Simulation summary

| formula | system | method | O-C distance in the transition state (breaking bond) [Å] | magnitude of the transition state's imaginary frequency (rigid slab) [cm-1] | net Bader charge on the adsorbate in the transition state [e] | zero-point correction to the forward barrier [eV] |
|---|---|---|---|---|---|---|
| dissociation of adsorbed HCOOH into adsorbed CHOH and O on Rh(111) with 1.9 preadsorbed Cp ligands per nm² | 1.57 nm² cell | rev-vdW-DF2 | 2.04 | 367 | -0.63 | -0.03 |